{"formula": "Mg3Zn3S2TeSe3", "sg": "Cm", "xc": "DFT (r2SCAN)", "remark": "doubtful", "mh* (harmonic average over directions) [m₀]": 0.583}
{"formula": "Sr3NF3", "sg": "P2_1/m", "xc": "GLLB-SC", "remark": "doubtful", "mh* (harmonic average over directions) [m₀]": 5.823}